First-principles data

According to r2SCAN, Li2GeF6 (P321) has a dE_g/dP of 56.5 meV/GPa, a calculated volume deformation potential of the band gap aV of -2.78 eV, a calculated slope of the minimum direct gap vs. ln(V/V0) of -2.84 eV and a bulk modulus of 49.2 GPa. At the r2SCAN+rVV10 level, Au₂SrTe₂ (P3̄m1) (remark: metallic, and in good metals electrons carry most of the heat) shows a B/G of 2.64, a longitudinal wave speed cL of 2.78 km/s, a speed of sound (transverse waves) of 1.40 km/s, a Debye sound velocity vD of 1.57 km/s, a θD of 151 K and a minimum phonon thermal conductivity of 0.33 W m⁻¹ K⁻¹. According to r2SCAN+rVV10, TcTlLiCl₆ (P3̄1c) has a band center ε_3p − E_VBM of occupied Cl states of -2.33 eV. At the r2SCAN level, AlPd₄Y₅ (P4/mmm) shows a single-crystal elastic constant C11 of 135 GPa, a single-crystal elastic constant C12 of 64.7 GPa, a single-crystal elastic constant C13 of 66.2 GPa, a single-crystal elastic constant C33 of 132 GPa, a single-crystal elastic constant C44 of 34.0 GPa and a single-crystal elastic constant C66 of 37.5 GPa. According to r2SCAN, Pt₉Pd₂Mn (P4/mmm) has a bulk modulus of 241 GPa. At the r2SCAN+rVV10 level, Au₆RbCs₃S₅ (P31m) shows a principal EFG component Vzz at the Cs site of 4.63 ×10²¹ V/m², a Cs quadrupolar asymmetry parameter ηQ of 0.84, a magnitude of the Cs quadrupole coupling constant of 0.384 MHz, a highest NQR transition frequency for Cs of 0.076 MHz, a principal EFG component Vzz at the Rb site of -3.90 ×10²¹ V/m² and a Rb quadrupolar asymmetry parameter ηQ of 0.00. According to r2SCAN, RhHo₂Si₃ (P6₃/mmc) has a holmium 5d density of states at the Fermi energy per eV per holmium atom of 0.33, a rhodium 4d density of states at the Fermi energy per eV per rhodium atom of 0.27 and a silicon 3p density of states at the Fermi energy per eV per silicon atom of 0.15. According to r2SCAN+rVV10, VTi₄Te₈ (R3̄m) has a V spin moment magnitude (with SOC) of 2.51 μB and a total spin moment (SOC included) of 0.79 μB per formula unit. According to r2SCAN+rVV10 shifted to the HSE06 gap, C₁₆H₁₂CdN₁₀S₂ (P1̄) has a direct optical absorption onset E_onset at 1 μm⁻¹ of 4.26 eV, a calculated E_onset − Eg of 0.12 eV, a direct optical absorption onset E_onset at 10 μm⁻¹ of 5.02 eV, an α at 589 nm (direct transitions only) of 0.00 per μm and an ideal solar conversion efficiency of a 0.5 micron thick PV cell without phonon-assisted absorption of 0.0 %. According to r2SCAN, Co₂CaP₂ (I4/mmm) has an absorptive part of the interband relative permittivity at 0.5 eV of 25, an absorptive part of the interband relative permittivity at 0.75 eV of 23, an absorptive part of the interband relative permittivity at 1 eV of 17, an absorptive part of the interband relative permittivity at 1.25 eV of 13, an absorptive part of the interband relative permittivity at 1.5 eV of 17 and an absorptive part of the interband relative permittivity at 2 eV of 15. According to r2SCAN+rVV10 shifted to the HSE06 gap, SnZnSbP (Cc) has a calculated E_onset − Eg of 0.18 eV, a direct optical absorption onset E_onset at 10 μm⁻¹ of 1.85 eV, an α at 589 nm (direct transitions only) of 24 per μm and an ideal solar conversion efficiency of a 0.5 micron thick PV cell without phonon-assisted absorption of 26.6 %. According to r2SCAN, Zn₉Pt₂La₃ (Immm) has a ⟨q_Bader⟩(La) of 1.43 e, a ⟨q_Bader⟩(Pt) of -1.25 e and a ⟨q_Bader⟩(Zn) of -0.20 e.